Simulation summary

C14H12ClCoN11 (P2_1) / r²SCAN+rVV10 / shear modulus 7.5 GPa / Young's modulus E 19.5 GPa / Poisson's ratio σ 0.30 / volumetric mass density 1.77 g cm⁻³ / incompressibility K 13.7 GPa / universal anisotropy factor A_U 5.3
RhPt5 (C2/m) / DFT (r2SCAN) / density of states at the Fermi energy 1.24 per eV per atom
Li2CeNpSe4 (P2/m) / DFT (r2SCAN) / spacing between the uppermost valence band and the next one of like spin 0.00 eV / energy separation between the spin-up and spin-down valence-band maxima 1.56 eV
Mn2HfSe6 (C2/m) / r²SCAN+rVV10 / mean atomic volume 23 Å3/atom